Relaxed structures from a DFT study of O on C's site at the 30° Shockley partial in C (Fd-3m)

They can include metastable forms and reference structures, such as a clean host or a free molecule. Learned potentials proposed many of the starting structures, and made any amorphous part.

The defect in the dipole's cell (C575O, charge -2), relaxed in r2SCAN:
576
Lattice="13.4648 -12.3769 0.6472 12.7765 12.3769 -0.4994 0 0 10.0687" pbc="T T T"
C 7.853 5.926 -0.175
C 10.809 3.855 -0.056
C 16.62 4.374 -0.077
C 12.253 5.911 -0.054
C 16.61 5.906 -0.088
C 9.324 6.44 -0.111
C 13.709 6.421 -0.05
C 18.056 6.422 -0.134
C 9.335 7.995 -0.094
C 9.399 1.785 -0.022
C 13.77 1.799 0.015
C 10.844 2.312 -0.015
C 15.207 2.316 -0.008
C 15.178 3.856 -0.043
C 12.264 4.369 -0.044
C 13.718 7.961 -0.036
C 10.814 8.493 -0.044
C 15.17 8.468 -0.046
C 10.854 10.036 0.005
C 15.195 10.008 -0.01
C 12.332 10.547 0.03
C 8.114 -0.293 0.134
C 12.39 -0.261 0.088
C 16.695 -0.246 0.115
C 9.504 0.238 0.078
C 13.82 0.256 0.072
C 8.14 -1.856 0.205
C 16.82 -1.796 0.189
C 18.371 -4.364 0.315
C 6.735 -3.947 0.309
C 6.734 -2.459 0.301
C 5.28 -4.436 0.37
C 19.846 -3.823 0.386
C 19.84 -2.254 0.368
C 3.853 -1.862 0.466
C 21.366 -1.76 0.599
C 3.888 -0.283 0.558
C 2.51 0.25 0.621
C 2.633 1.816 0.741
C 25.888 -0.262 0.761
C 21.5 -0.212 0.846
C 24.473 0.268 0.795
C 4.132 2.317 0.804
C 4.162 3.865 0.865
C 21.671 2.384 0.983
C 21.683 3.906 1.001
C 5.644 4.361 0.98
C 7.119 6.451 1.049
C 20.227 1.891 1.102
C 8.605 3.847 1.141
C 18.786 4.401 1.104
C 18.781 5.922 1.101
C 6.026 -0.439 1.2
C 7.182 1.746 1.156
C 8.636 2.297 1.189
C 17.365 2.333 1.207
C 12.999 3.855 1.226
C 17.346 3.869 1.172
C 10.067 4.37 1.18
C 14.446 4.369 1.215
C 10.059 5.919 1.168
C 14.435 5.907 1.204
C 11.524 6.428 1.199
C 15.884 6.418 1.183
C 11.536 7.972 1.216
C 15.888 7.951 1.192
C 13.001 8.48 1.233
C 18.868 -0.211 1.327
C 11.65 0.252 1.338
C 15.957 0.259 1.334
C 11.588 1.797 1.27
C 15.932 1.806 1.259
C 13.03 2.314 1.262
C 13.038 10.023 1.274
C 14.496 10.536 1.276
C 11.759 -10.54 1.38
C 13.213 -10.027 1.383
C 13.243 -8.484 1.427
C 14.704 -7.974 1.446
C 13.228 -3.861 1.445
C 13.191 -2.32 1.414
C 10.283 -1.816 1.419
C 14.628 -1.803 1.41
C 10.222 -0.272 1.363
C 14.546 -0.257 1.354
C 7.345 0.202 1.352
C 20.204 0.426 1.416
C 10.351 -7.961 1.466
C 10.353 -6.43 1.477
C 14.712 -6.43 1.467
C 11.799 -5.915 1.459
C 16.174 -5.919 1.5
C 11.785 -4.377 1.452
C 16.163 -4.372 1.492
C 8.884 -3.885 1.494
C 17.625 -3.849 1.535
C 8.858 -2.347 1.464
C 17.587 -2.304 1.49
C 6.009 -1.912 1.548
C 19.046 -1.75 1.52
C 19.116 -6.45 1.624
C 7.454 -5.942 1.555
C 7.449 -4.421 1.553
C 20.59 -4.36 1.69
C 4.557 -3.92 1.654
C 4.573 -2.396 1.669
C 22.074 -3.861 1.798
C 4.74 0.212 1.793
C 22.105 -2.313 1.854
C 23.612 -1.816 1.917
C 1.792 -0.272 1.86
C 0.378 0.258 1.894
C 23.741 -0.253 2.031
C 22.35 0.277 2.09
C 4.867 1.766 2.059
C 22.389 1.852 2.187
C 6.385 2.249 2.305
C 6.384 3.826 2.288
C 19.5 3.929 2.347
C 20.958 4.419 2.285
C 7.854 5.923 2.344
C 19.503 2.44 2.355
C 7.857 4.359 2.359
C 16.619 4.378 2.441
C 16.609 5.911 2.429
C 9.325 6.437 2.408
C 18.055 6.429 2.384
C 9.338 7.989 2.425
C 18.112 0.28 2.547
C 9.39 1.784 2.499
C 13.767 1.8 2.535
C 18.089 1.841 2.464
C 10.84 2.31 2.504
C 15.204 2.319 2.511
C 10.808 3.855 2.463
C 15.177 3.859 2.475
C 12.263 4.369 2.475
C 12.253 5.912 2.464
C 13.71 6.422 2.468
C 13.72 7.963 2.481
C 10.815 8.491 2.474
C 15.175 8.471 2.471
C 10.856 10.033 2.523
C 15.207 10.013 2.506
C 12.33 10.546 2.548
C 13.921 -10.55 2.627
C 12.39 -0.26 2.61
C 16.711 -0.244 2.602
C 9.464 0.24 2.609
C 13.814 0.255 2.593
C 11.052 -10.017 2.664
C 15.391 -10.035 2.653
C 11.072 -8.477 2.703
C 15.426 -8.491 2.705
C 12.522 -7.967 2.696
C 12.528 -6.427 2.713
C 9.626 -5.921 2.749
C 13.981 -5.915 2.72
C 9.615 -4.39 2.741
C 13.967 -4.374 2.713
C 11.053 -3.867 2.711
C 15.42 -3.858 2.728
C 11.02 -2.327 2.68
C 15.38 -2.316 2.691
C 8.117 -1.837 2.728
C 12.452 -1.806 2.66
C 16.825 -1.789 2.7
C 8.022 -0.301 2.662
C 16.9 -7.987 2.757
C 8.182 -6.442 2.79
C 16.911 -6.435 2.777
C 18.381 -5.921 2.846
C 18.378 -4.358 2.831
C 6.715 -3.903 2.83
C 6.7 -2.357 2.822
C 5.276 -4.424 2.888
C 19.854 -3.826 2.9
C 19.852 -2.256 2.882
C 3.887 -1.862 2.981
C 21.395 -1.774 3.108
C 3.993 -0.303 3.063
C 2.557 0.245 3.121
C 20.258 0.427 3.229
C 25.882 -0.262 3.279
C 21.585 -0.222 3.313
C 24.469 0.266 3.312
C 2.645 1.811 3.252
C 4.137 2.31 3.317
C 4.166 3.863 3.379
C 20.25 1.903 3.537
C 21.679 2.39 3.481
C 21.687 3.91 3.512
C 5.645 4.361 3.496
C 18.783 4.417 3.628
C 18.778 5.931 3.623
C 7.12 6.453 3.566
C 7.16 1.739 3.683
C 8.629 2.292 3.709
C 17.37 2.337 3.729
C 8.601 3.844 3.66
C 12.999 3.856 3.744
C 17.347 3.875 3.692
C 10.066 4.368 3.698
C 14.447 4.37 3.734
C 10.058 5.918 3.687
C 14.435 5.907 3.723
C 11.524 6.428 3.717
C 15.883 6.418 3.702
C 15.887 7.949 3.712
C 11.536 7.972 3.734
C 13.002 8.48 3.75
C 18.953 -0.201 3.785
C 11.651 0.252 3.848
C 15.988 0.263 3.842
C 11.589 1.797 3.786
C 15.941 1.81 3.776
C 13.031 2.314 3.78
C 13.039 10.023 3.789
C 14.498 10.536 3.79
C 11.757 -10.542 3.895
C 13.212 -10.026 3.9
C 13.242 -8.483 3.944
C 13.194 -2.318 3.931
C 10.284 -1.816 3.932
C 14.634 -1.8 3.925
C 10.227 -0.27 3.872
C 14.561 -0.256 3.864
C 7.269 0.201 3.937
C 10.353 -7.959 3.98
C 14.704 -7.972 3.963
C 10.354 -6.428 3.994
C 14.713 -6.428 3.984
C 11.8 -5.913 3.976
C 16.177 -5.915 4.017
C 11.786 -4.376 3.97
C 16.167 -4.366 4.009
C 8.884 -3.885 4.006
C 13.23 -3.86 3.962
C 17.632 -3.84 4.049
C 8.86 -2.347 3.976
C 17.601 -2.288 4.002
C 19.073 -1.736 4.03
C 19.117 -6.447 4.14
C 7.454 -5.939 4.064
C 7.449 -4.421 4.06
C 20.592 -4.356 4.209
C 4.553 -3.924 4.178
C 4.563 -2.403 4.207
C 5.983 -1.908 4.16
C 22.076 -3.86 4.318
C 22.11 -2.313 4.376
C 23.611 -1.814 4.436
C 1.801 -0.272 4.366
C 4.66 0.218 4.377
C 0.385 0.259 4.4
C 5.97 -0.435 4.524
C 23.727 -0.25 4.548
C 22.314 0.282 4.596
C 4.845 1.775 4.588
C 22.376 1.846 4.696
C 6.378 2.261 4.825
C 6.381 3.831 4.807
C 20.961 4.414 4.798
C 19.532 2.384 4.853
C 19.513 3.903 4.851
C 7.856 4.362 4.877
C 7.853 5.927 4.862
C 16.61 5.908 4.948
C 9.325 6.439 4.927
C 18.055 6.425 4.904
C 9.337 7.994 4.945
C 9.399 1.785 5.014
C 18.117 1.83 4.976
C 10.844 2.313 5.021
C 15.212 2.319 5.03
C 10.809 3.856 4.98
C 15.18 3.858 4.993
C 12.264 4.37 4.992
C 16.622 4.376 4.961
C 12.253 5.912 4.982
C 13.709 6.422 4.986
C 13.718 7.962 4.999
C 10.815 8.493 4.993
C 15.17 8.469 4.99
C 10.857 10.036 5.04
C 15.194 10.009 5.026
C 13.925 -10.55 5.139
C 12.391 -0.261 5.124
C 16.748 -0.238 5.103
C 9.503 0.238 5.114
C 13.824 0.255 5.107
C 18.185 0.288 5.056
C 13.773 1.8 5.052
C 12.333 10.548 5.064
C 11.047 -10.02 5.177
C 15.394 -10.036 5.167
C 11.071 -8.479 5.218
C 15.428 -8.492 5.22
C 12.522 -7.967 5.212
C 12.528 -6.427 5.23
C 13.982 -5.913 5.236
C 13.97 -4.371 5.23
C 11.052 -3.865 5.228
C 15.424 -3.854 5.244
C 11.019 -2.325 5.197
C 15.388 -2.311 5.206
C 8.139 -1.856 5.241
C 12.453 -1.805 5.176
C 16.839 -1.781 5.213
C 8.114 -0.293 5.17
C 16.901 -7.987 5.272
C 8.181 -6.44 5.306
C 16.912 -6.433 5.293
C 9.626 -5.92 5.265
C 9.613 -4.388 5.258
C 18.38 -4.353 5.348
C 6.735 -3.946 5.344
C 6.733 -2.458 5.337
C 18.382 -5.918 5.361
C 5.279 -4.434 5.407
C 19.854 -3.818 5.417
C 19.858 -2.242 5.4
C 3.852 -1.862 5.501
C 21.389 -1.762 5.626
C 3.887 -0.283 5.593
C 2.509 0.25 5.655
C 25.891 -0.261 5.791
C 21.54 -0.215 5.831
C 24.479 0.268 5.822
C 2.633 1.816 5.775
C 4.131 2.318 5.839
C 4.162 3.866 5.899
C 20.25 0.402 5.959
C 21.681 2.379 5.995
C 21.687 3.903 6.027
C 5.644 4.363 6.014
C 20.258 1.861 6.067
C 18.793 4.397 6.142
C 18.784 5.92 6.141
C 7.118 6.458 6.084
C 6.026 -0.438 6.236
C 7.181 1.747 6.191
C 8.636 2.298 6.224
C 17.39 2.327 6.248
C 8.604 3.848 6.176
C 17.356 3.865 6.209
C 10.067 4.371 6.215
C 10.058 5.92 6.204
C 14.436 5.906 6.24
C 11.524 6.429 6.235
C 15.885 6.418 6.219
C 15.889 7.951 6.228
C 18.972 -0.204 6.341
C 11.59 1.797 6.304
C 15.953 1.806 6.292
C 13.033 2.314 6.297
C 13.001 3.855 6.261
C 14.449 4.369 6.251
C 11.535 7.974 6.252
C 13 8.481 6.268
C 13.037 10.025 6.31
C 14.495 10.537 6.312
C 11.762 -10.54 6.407
C 13.214 -10.026 6.414
C 13.197 -2.317 6.446
C 14.639 -1.799 6.44
C 10.223 -0.271 6.398
C 14.573 -0.254 6.375
C 7.344 0.202 6.387
C 11.653 0.252 6.372
C 16.003 0.267 6.35
C 13.244 -8.483 6.46
C 10.353 -7.961 6.496
C 14.705 -7.973 6.479
C 10.355 -6.429 6.51
C 14.714 -6.428 6.5
C 11.801 -5.913 6.492
C 16.177 -5.915 6.533
C 11.787 -4.376 6.486
C 16.168 -4.366 6.525
C 8.884 -3.885 6.529
C 13.232 -3.859 6.478
C 8.859 -2.347 6.499
C 17.604 -2.288 6.52
C 10.284 -1.816 6.454
C 7.456 -5.942 6.59
C 7.45 -4.422 6.588
C 17.632 -3.838 6.566
C 6.008 -1.912 6.584
C 19.072 -1.73 6.553
C 19.117 -6.445 6.658
C 20.589 -4.346 6.729
C 4.557 -3.921 6.69
C 4.573 -2.396 6.705
C 22.073 -3.849 6.838
C 4.739 0.212 6.828
C 22.104 -2.294 6.893
C 1.79 -0.271 6.896
C 0.375 0.26 6.93
C 23.615 -1.807 6.954
C 23.756 -0.246 7.063
C 22.382 0.3 7.101
C 4.866 1.766 7.094
C 22.407 1.86 7.202
C 6.385 2.25 7.339
C 6.384 3.828 7.322
C 20.966 4.412 7.315
C 19.541 2.381 7.379
C 19.52 3.895 7.378
C 7.856 4.361 7.393
C 7.853 5.928 7.378
C 9.323 6.441 7.444
C 18.058 6.423 7.421
C 9.391 1.784 7.533
C 18.13 1.82 7.509
C 10.842 2.31 7.538
C 15.215 2.317 7.545
C 10.808 3.855 7.497
C 15.182 3.856 7.509
C 12.264 4.369 7.509
C 16.626 4.372 7.476
C 12.253 5.912 7.498
C 16.612 5.906 7.465
C 13.71 6.422 7.502
C 9.334 7.998 7.461
C 13.72 7.963 7.516
C 10.812 8.496 7.511
C 15.175 8.471 7.506
C 15.207 10.013 7.54
C 12.4 -0.26 7.639
C 16.754 -0.242 7.627
C 9.465 0.24 7.643
C 13.831 0.256 7.621
C 18.19 0.267 7.63
C 13.776 1.799 7.567
C 10.853 10.041 7.56
C 12.328 10.549 7.585
C 13.919 -10.549 7.661
C 11.06 -10.01 7.691
C 15.39 -10.035 7.687
C 11.077 -8.474 7.734
C 15.426 -8.492 7.739
C 12.524 -7.965 7.729
C 12.53 -6.426 7.746
C 13.97 -4.372 7.746
C 11.055 -3.866 7.744
C 11.023 -2.326 7.714
C 15.389 -2.314 7.722
C 12.457 -1.805 7.692
C 16.837 -1.79 7.733
C 8.022 -0.302 7.697
C 16.9 -7.986 7.79
C 8.184 -6.447 7.822
C 16.91 -6.434 7.811
C 9.628 -5.922 7.782
C 13.982 -5.914 7.753
C 9.616 -4.39 7.775
C 15.422 -3.857 7.761
C 8.117 -1.837 7.762
C 18.381 -5.917 7.879
C 5.277 -4.427 7.924
C 18.374 -4.353 7.868
C 6.716 -3.904 7.865
C 19.849 -3.805 7.939
C 6.701 -2.358 7.857
C 19.843 -2.216 7.925
C 3.887 -1.861 8.015
C 21.373 -1.727 8.142
C 3.992 -0.302 8.098
C 2.556 0.245 8.156
C 25.88 -0.26 8.321
C 21.644 -0.138 8.332
C 2.644 1.811 8.286
C 24.466 0.271 8.352
O 20.461 0.528 8.392
C 4.136 2.311 8.351
C 4.165 3.863 8.413
C 21.71 2.411 8.516
C 21.699 3.919 8.547
C 5.644 4.362 8.529
C 20.319 1.898 8.57
C 7.117 6.456 8.599
C 7.16 1.739 8.717
C 8.629 2.292 8.742
C 8.601 3.845 8.693
C 17.354 3.863 8.727
C 10.066 4.368 8.732
C 18.794 4.389 8.661
C 10.057 5.919 8.72
C 18.785 5.916 8.658
C 15.884 6.416 8.735
C 15.887 7.948 8.746
C 11.591 1.797 8.819
C 15.947 1.805 8.809
C 13.033 2.313 8.812
C 17.382 2.325 8.764
C 13 3.855 8.777
C 14.448 4.368 8.767
C 14.436 5.905 8.756
C 11.523 6.428 8.751
C 11.535 7.973 8.767
C 13.001 8.481 8.784
C 13.039 10.024 8.824
C 14.498 10.537 8.825
C 11.755 -10.539 8.93
C 13.21 -10.026 8.935
C 10.23 -0.27 8.904
C 14.569 -0.256 8.896
C 18.673 -0.308 8.943
C 11.656 0.252 8.88
C 15.997 0.263 8.878
C 13.241 -8.484 8.979
C 10.36 -7.953 9.015
C 14.701 -7.974 8.998
C 10.358 -6.426 9.028
C 14.71 -6.433 9.018
C 11.802 -5.912 9.011
C 11.787 -4.375 9.003
C 16.16 -4.381 9.044
C 8.885 -3.887 9.04
C 13.231 -3.859 8.996
C 8.861 -2.348 9.01
C 13.197 -2.318 8.964
C 17.587 -2.322 9.046
C 10.286 -1.817 8.965
C 14.638 -1.801 8.958
C 7.269 0.201 8.971
C 7.456 -5.946 9.098
C 16.17 -5.922 9.051
C 7.45 -4.424 9.094
C 17.613 -3.865 9.09
C 19.025 -1.725 9.078
C 19.116 -6.446 9.174
C 20.586 -4.348 9.243
C 4.553 -3.924 9.211
C 4.563 -2.404 9.241
C 5.983 -1.909 9.193
C 22.067 -3.846 9.35
C 22.094 -2.286 9.408
C 1.8 -0.272 9.402
C 4.661 0.218 9.411
C 0.383 0.259 9.437
C 23.602 -1.806 9.475
C 5.971 -0.435 9.558
C 23.718 -0.243 9.605
C 4.845 1.776 9.622
C 22.302 0.31 9.657
C 22.38 1.863 9.746
C 6.381 3.831 9.841
C 20.962 4.407 9.835
C 6.378 2.261 9.859
C 19.535 2.321 9.906
C 19.52 3.875 9.892
C 7.856 4.361 9.91
C 18.102 1.808 10.02
C 18.113 0.259 10.121
C 13.922 -10.55 10.175
C 11.049 -10.014 10.22
C 15.392 -10.037 10.203
C 12.522 -7.967 10.249
C 11.019 -2.326 10.231
C 15.38 -2.319 10.245
C 12.453 -1.806 10.21
C 11.072 -8.476 10.256
C 15.427 -8.493 10.255
C 16.9 -7.989 10.307
C 8.18 -6.444 10.341
C 12.528 -6.427 10.265
C 16.909 -6.438 10.328
C 9.626 -5.922 10.3
C 13.98 -5.916 10.271
C 9.613 -4.389 10.292
C 13.966 -4.375 10.265
C 11.052 -3.866 10.262
C 15.417 -3.861 10.28
C 18.38 -5.923 10.398
